DFT results

optB88-vdW run on tetragonal ZrGaTl2 (I4/mmm, #139) finished: volume = 23 Å³/atom
r²SCAN+rVV10 run on cubic SnPtGe (F-43m, #216) finished: volume = 20 Å³/atom